Calculated properties

crystal	symmetry	case	method	remark	result
Al	Fm-3m	in tension along [111], other stresses relaxed	r²SCAN	past the first instability in r2SCAN	lowest phonon frequency (over a small supercell's wavevectors without the translations, negative if imaginary, at 17.5% tensile strain) -0.98 THz; lowest phonon frequency (over a small supercell's wavevectors without the translations, negative if imaginary, at 20% tensile strain) -2.39 THz
Ta	Im-3m, No. 229	under [100] uniaxial tensile stress	r²SCAN	-	lowest phonon frequency (over a small supercell's wavevectors without the translations, negative if imaginary, at 15% tensile strain) 1.32 THz
NiAl	Pm-3m	under a constant hydrostatic pressure of 8 GPa, in tension along [111], other stresses relaxed, stress and strain counted from the hydrostatic state	r²SCAN	past the first instability in r2SCAN	lowest phonon frequency (over a small supercell's wavevectors without the translations, negative if imaginary, at 15% tensile strain) -0.66 THz; lowest phonon frequency (over a small supercell's wavevectors without the translations, negative if imaginary, at 17.5% tensile strain) -1.52 THz; lowest phonon frequency (over a small supercell's wavevectors without the translations, negative if imaginary, at 20% tensile strain) -1.78 THz
Si3N4	P63/m, No. 176	β-Si3N4 structure, equibiaxial tensile strain in the (0001) plane, out-of-plane lattice relaxed	r²SCAN	-	lowest phonon frequency (over a small supercell's wavevectors without the translations, negative if imaginary, at 12% biaxial strain) 5.69 THz
Cu	Fm-3m, No. 225	pure shear stress on the (110) plane in the [1-10] direction	r²SCAN	-	lowest phonon frequency (over a small supercell's wavevectors without the translations, negative if imaginary, at 12.2% shear strain) 2.38 THz
Ru	P63/mmc	under a constant hydrostatic pressure of 8 GPa, in tension along [0001], other stresses relaxed, stress and strain counted from the hydrostatic state	r²SCAN	past the first instability in r2SCAN	lowest phonon frequency (over a small supercell's wavevectors without the translations, negative if imaginary, at 10% tensile strain) -2.75 THz; lowest phonon frequency (over a small supercell's wavevectors without the translations, negative if imaginary, at 15% tensile strain) -4.54 THz
InP	F-43m, No. 216	pure shear stress on the (111) plane in the [1-10] direction	r²SCAN	-	lowest phonon frequency (over a small supercell's wavevectors without the translations, negative if imaginary, at 28% shear strain) 1.22 THz
TiN	Fm-3m, No. 225	[1-10] shear on (110) at fixed hydrostatic p = 4 GPa, other σ_ij relaxed, σ and ε taken with respect to the unsheared state at p	r²SCAN	past the first instability in r2SCAN	lowest phonon frequency (over a small supercell's wavevectors without the translations, negative if imaginary, at 14% shear strain) -1.56 THz; lowest phonon frequency (over a small supercell's wavevectors without the translations, negative if imaginary, at 17.5% shear strain) -6.65 THz
W	Im-3m, No. 229	under equibiaxial tensile strain in the (110) plane, relaxed along the normal	r²SCAN	-	lowest phonon frequency (over a small supercell's wavevectors without the translations, negative if imaginary, at 6% biaxial strain) 2.69 THz; lowest phonon frequency (over a small supercell's wavevectors without the translations, negative if imaginary, at 8% biaxial strain) 2.06 THz